Computed values

formula & case & functional & remark & XPS chemical shift of Zn 2p3/2 from the substrate component [eV] \\
\hline
amorphous InGaZnO$_{4}$ surface at a coverage of 6.9 OH per nm² & surface Zn atom (bonded to 3 O, and to O of the adsorbate; 0.8 Å below the adsorbate-free surface's top heavy atom) beside intact adsorbed MoO2Cl2, coverage 0.86 per nm² & PBEsol ΔSCF on r²SCAN+rVV10 geometries & its lab check passed, but had no case like this; one small patch, and a learned potential made the glass; the surface is metastable, as it has a lower form; partly dissociated, with a bond stretched by over 18%; at best metastable, as a reacted form is lower; a bond of the surface opens & 0.23 \\